{"compound": "gadolinium-doped Hf0.5Zr0.5O2, antipolar orthorhombic phase (Pbca), 12.5% of cation sites doped, 3.12% of oxygen sites vacant as compensation", "system": "-2% biaxial strain relative to the polar phase's (001) plane, lowest-energy orientation for this phase, one Hf14Zr14Gd4O62 SQS cell", "method": "r²SCAN+rVV10", "mean Bader charge of Gd [e]": 2.20, "mean Bader charge of Hf [e]": 2.72, "mean Bader charge of Zr [e]": 2.68, "mean Bader charge of O [e]": -1.36}
{"compound": "TaN", "space_group": "P-62m", "system": "interstitial S, most stable site, S taken from H2S with release of H2", "method": "PBEsol on rescaled r²SCAN geometries", "remark": "not checked against measurements; the small cell strains the interstitial, raising its energy", "solution energy (without zero-point energy) [eV]": 4.49, "solution energy (with zero-point energy from r2SCAN) [eV]": 4.44}
{"compound": "splitting of surface-bound SiH3Cl into surface-bound SiH3 and Cl on the Ni/Si-terminated (111) face of NiSi already carrying 8.6 CO adsorbates per square nanometer", "system": "surface cell area 1.16 nm²", "method": "RPBE//rev-vdW-DF2", "remark": "the barrier may be too high, as the path starts above the reactants' lowest state; the surface itself rearranges; the layer rearranges into a higher form than its reference, and a lower one may exist", "energy of the transition state relative to the gas-phase reactant [eV]": 2.75}
{"compound": "a shorted capacitor of wurtzite Al0.67Sc0.33N (0001) between Pt(111) electrodes", "system": "8 cation planes thick, ordered alloy with zigzag chains of the rarer cation, fcc Pt strained to fit the film, single domain, with In in place of all the outermost cations at its top interface, polarized away from the top interface", "method": "HSE06 band edges on the r²SCAN+rVV10 line-up", "remark": "this method missed its lab check; an interface reacted", "electron barrier (interface that the polarization points away from) [eV]": 2.86, "electron barrier (interface that the polarization points toward) [eV]": 2.39, "hole barrier (interface that the polarization points away from) [eV]": 1.23, "hole barrier (interface that the polarization points toward) [eV]": 1.69}
{"compound": "GaAs", "system": "iron in an interstitial position, overall spin moment 4 μB when the defect charge is +2, 3 μB when it is +1, metastable arrangement when it is +1", "method": "r2SCAN meta-GGA", "remark": "such values missed their lab check", "emission width at 0 K (electron capture at charge +2) [eV]": 0.11}
{"compound": "amorphous In-Zn mixed oxide with a molar In-to-Zn ratio of 1:5", "system": "O atom (neighbours Zn at 1.97 Å (which has 4 O), Zn at 1.98 Å (4 O), Zn at 2.09 Å (4 O), In at 2.10 Å (6 O)), undefected host, quenched structure no. 6, broadening width 1 eV, energies corrected to reproduce the experimental peak in ZnO", "method": "r²SCAN with half a core hole", "remark": "not checked against measurements; a learned potential made the glass", "peak cross-section of the O K-edge absorption (1st of 4 peaks) [Mb]": 0.85, "peak cross-section of the O K-edge absorption (2nd of 4 peaks) [Mb]": 1.27, "peak cross-section of the O K-edge absorption (3rd of 4 peaks) [Mb]": 0.43, "peak cross-section of the O K-edge absorption (4th of 4 peaks) [Mb]": 0.52}
{"compound": "gas-phase abstraction Mo((CH3)3CN)2Cl2 + SiH3 → Mo((CH3)3CN)2Cl + SiH3Cl", "method": "transition-state theory with Eckart tunneling on r²SCAN-D4//ωB97X-D3(BJ)", "remark": "not checked against measurements; overstated, as the saddle lies below the reactants", "log10 of the rate constant in cm³ molecule⁻¹ s⁻¹ (100 °C, high-pressure limit)": -10.5, "log10 of the rate constant in cm³ molecule⁻¹ s⁻¹ (200 °C, high-pressure limit)": -11.2, "log10 of the rate constant in cm³ molecule⁻¹ s⁻¹ (300 °C, high-pressure limit)": -11.6, "log10 of the rate constant in cm³ molecule⁻¹ s⁻¹ (400 °C, high-pressure limit)": -11.9}
{"compound": "the reaction RhCl(CO)2* + BH2* → Rh(CO)2* + BH2Cl* on Rh(111)", "method": "harmonic transition-state theory on r²SCAN+rVV10//rev-vdW-DF2", "remark": "the same calculation in rev-vdW-DF2 missed its lab check on barriers; a ligand is bound by another atom than usual; the slab's lower magnetic state isn't used", "log10 of the backward rate constant in s⁻¹ (300 °C, per site at unit coverages)": 7.9}
{"compound": "atomic H on Si-precovered Ru(10-15) (17.7 Si/nm²)", "system": "surface cell area 1.35 nm²", "method": "optB88-vdW//rev-vdW-DF2", "remark": "the same calculation in rev-vdW-DF2 missed its lab check on clean surfaces; the surface itself rearranges; the layer rearranges into a lower form than its reference; the layer is metastable", "formation energy (against H2(g)) [eV]": -0.77, "change in adsorption energy from the clean surface (positive if weaker) [eV]": -0.17}
{"compound": "pseudomorphic Al0.25Ga0.75N/GaN(0001)", "system": "Ga atom (bonded to 3 N at 1.93 to 1.94 Å; 2.0 Å from the defect's centre; 6.2 Å into the GaN from the interface at the Ga face (0001) of GaN) at an N vacancy (charge +1; 6.2 Å into the GaN from the interface at the N face (000-1) of GaN) in a stack", "method": "PBEsol ΔSCF on HSE06 geometries", "remark": "atoms' shifts narrowly missed their lab check; one small model of the interface; the alloy is an ordered stand-in", "core-level Ga 2p binding-energy shift (relative to the mean line inside the GaN without the defect) [eV]": 0.50, "initial-state part of the Ga 2p shift (relative to the mean line inside the GaN without the defect) [eV]": 0.91, "final-state (screening) part of the Ga 2p shift (relative to the mean line inside the GaN without the defect) [eV]": -0.41}
{"compound": "GaN(10-10) with OH singly capping each uppermost Ga and H singly capping each uppermost N, at an adsorbed HF loading of 6.1 per nm²", "system": "removal of one surface atom as GaF3(g), 0.99 nm² surface cell", "method": "rev-vdW-DF2//r²SCAN+rVV10", "remark": "not checked against measurements; a rebuilt layer, which a real surface needn't reach; an upper bound", "removal energy (at the easiest site found, with any ligands taken from the surface) [eV]": 5.60}
{"compound": "monoclinic ZrO2", "system": "pair made of a gallium-on-zirconium substitution and a carbon-on-oxygen substitution, C1-symmetric defect at the 3-fold O site, q = +3", "method": "r2SCAN meta-GGA", "mean distance from C to 2 O neighbours (for the defect's C) [Å]": 1.272, "net spin moment [μB]": 0}